Crystal	Space group	Functional	Result
Cu4SSe3	P-43m	DFT (PBEsol)	room-temperature resistivity 26.9 uOhm cm
smithsonite (CO3Zn)	-	r2SCAN meta-GGA	high-frequency dielectric constant ε∞ (r2SCAN) 3.21